First-principles data

Q: What does ωB97M-V//ωB97X-D3(BJ) give for the gas-phase ligand exchange Sc(acac)3 + BH3 → ScH(acac)2 + BH2OC(CH3)(CHC(CH3)(O)) (acac: acetylacetonate) (remark: not checked against measurements)?
A: The enthalpy change of the reaction at 298 K is 72.0 kJ/mol, the Gibbs free energy of reaction at 100 °C and 1 bar is 61.8 kJ/mol, the Gibbs free energy of reaction at 200 °C and 1 bar is 58.4 kJ/mol, the Gibbs free energy of reaction at 300 °C and 1 bar is 55.0 kJ/mol and the Gibbs free energy of reaction at 400 °C and 1 bar is 51.6 kJ/mol.

Task: estimate the harmonic transition-state theory on RPBE//rev-vdW-DF2 result for the reaction Al(iPr-amd)(C2H5)2* → Al(C2H5)2* + iPr-amd* on Al/Cu-terminated θ-CuAl2(101) (iPr-amd: N,N'-diisopropylacetamidinate) (remark: the reactant is unbound in this method, so this means little).
Answer: log₁₀ of the forward rate constant k$_f$ (s⁻¹) at 200 °C 11.4, log₁₀ of the forward rate constant k$_f$ (s⁻¹) at 300 °C 11.7 and log₁₀ of the forward rate constant k$_f$ (s⁻¹) at 400 °C 11.9

Q: What does B3LYP-D4/C-PCM give for the third transition state in the aqueous cleavage of the Si-O bond of Si(CH3)F2-OSiH3 (a cluster model of a low-k organosilicate) by H3PO4 (3 further explicit waters, etchant at 1 mol/L, associative path; at this point: Si-O breaks)?
A: The silicon–oxygen separation along the bond to the leaving group is 2.261 Å and the magnitude of the imaginary vibrational frequency is 102 cm⁻¹.

Task: estimate the r2SCAN+rVV10//rev-vdW-DF2 result for AlH(CH3) adsorbed on Al-terminated RuAl(100) precovered with 1.9 dmbd per nm² (1.61 nm² cell, dmbd: 2,3-dimethylbutadiene) (remark: the same calculation in rev-vdW-DF2 missed its lab check on clean surfaces; the program warned about an electronic state).
Answer: ΔE$_{form}$ with Al(s) and CH$_4$(g) as reference states -0.23 eV

Q: What does r2SCAN+rVV10 give for the band of the torsion of OH bonded to Ti (the lower in wavenumber of 2 such; 2 modes per cell) on hydroxylated anatase TiO$_2$(001) at a terminal-OH coverage of 4.7 per square nanometre (1.3 nm² cell) (remark: not checked against measurements; the real surface's full reconstruction is left out)?
A: The I$_{IR}$ per cell (E ⊥ surface) is 80 km/mol.

Task: estimate the CCSD(T)//ωB97X-D3(BJ) result for the gas-phase dissociative electron attachment e⁻ + B(CH2Ph)Cl2 → B(CH2Ph)Cl + Cl⁻ (remark: not checked against measurements).
Answer: thermochemical onset at 0 K 1.67 eV

Q: What does DFT-LDA give for zinc blende Al0.67Sc0.33N with Si on 4.17% of the cation sites and C on 4.17% of the anion sites (stress-free, one quasi-random Al30Sc16Si2C2N46 cell) (remark: not checked against measurements)?
A: The ΔE vs. wurtzite (B4) is 102.4 meV per formula unit.

Task: estimate the r2SCAN meta-GGA result for iron diffusing by the vacancy mechanism in Ag in Fm$\bar{3}$m (on Ag's site, paired with a vacancy of Ag).
Answer: QTAIM charge of Fe in the ground-state configuration 0.52 e, magnetic moment of the iron atom in the minimum-energy configuration 3.14 μ_B, relaxation volume in the lowest-energy state -9.0 Å3 and d$_{min}$(Fe-Ag) in the lowest-energy configuration 2.84 Å